DFT results

ωB97X-D3(BJ) predicts that gaseous PO2H (name: hydridodioxophosphorus) has a phosphorus–oxygen distance (centre to ligand) of 1.451 Å, a R_P–H of 1.402 Å, a H–P–O angle of 113 ° and an O–P–O interatomic angle of 135 °.

B3LYP-D4/C-PCM predicts that the first transition state in the aqueous cleavage of the P-O bond of PO(OH)2-OSi(OH)3 (a cluster model of phosphosilicate glass) by water (3 further explicit waters, in pure water, associative path; at this point: P-O forms and H transfer) has a r(P–O_leaving) of 1.738 Å, an imaginary-mode frequency ν$_i$ (magnitude) of 194 cm^-1, an incipient P–O bond length of 1.793 Å and an angle between the forming bond and the leaving-group bond of 172 °.